First-principles data

amorphous SiO2 surface bearing 4.1 OH groups per nm², reaction BuPO3H2 → O2P(OH)Bu* + H* (by O-H scission, opening one of the surface's Si-O bonds; BuPO3H2 = butylphosphonic acid), in-plane cell area 1.45 nm², pressure of the gas 10 Pa
functional: transition-state theory on ωB97M-V//r2SCAN+rVV10
remark: r2SCAN+rVV10 missed its lab check on sticking probabilities; an unconfirmed saddle; one patch of a glass that a learned potential made; the slab has a lower form; with estimated vibrations
log10(k/s⁻¹) from the adsorbed state at 250 °C: 8.6